Simulation summary

Within r²SCAN, spinel CdIn2O4 [Fd-3m] (+2.4% biaxial (111) strain at constant perpendicular cell length) is found to have a strain energy per atom of 15.98 meV/atom and an average in-plane stress (tensile positive) of 7.272 GPa. Within r²SCAN, AgGa2SbTe2 [I-4m2] (on the lattice of AgGa2AsTe2) is found to have a mean nearest-neighbor separation of 2.610 Å and a mean Sb-site bond distance (CN = 4) of 2.583 Å.